DFT results

Task: estimate the r²SCAN+rVV10 result for the reaction Si-O + H2 → Si-H + H-O of one molecule with one Si-O bond in low-density a-SiO₂ (in the final state of the reaction at Si in 4-fold O coordination, cleaving a typical 1.62 Å bond to O that linked 2 Si at an angle of 129°) (remark: the glass is a bond-switching model).
Answer: distance from the attacked Si to the leaving O 2.88 Å, distance from the attacked Si to the molecule's attacking H 1.45 Å, distance from the molecule's attacking H to the transferred H 2.10 Å and distance from the leaving O to the transferred H 0.96 Å

Q: What does r²SCAN+rVV10 give for the reaction Si-O + H2 → Si-H + H-O of one molecule with one Si-O bond in a-Zn₂SiO₄ (at one 1.65 Å bond picked for a low product, with the attacked Si bonded to 4 O, and the leaving O to 1 Si and 2 Zn at angles of 91° and 111° to the bond, with the molecule beside it, before it reacts) (remark: a learned potential made the glass)?
A: The distance from the attacked Si to the leaving O is 1.65 Å, the distance from the attacked Si to the molecule's attacking H is 2.88 Å, the distance from the molecule's attacking H to the transferred H is 0.75 Å and the distance from the leaving O to the transferred H is 2.45 Å.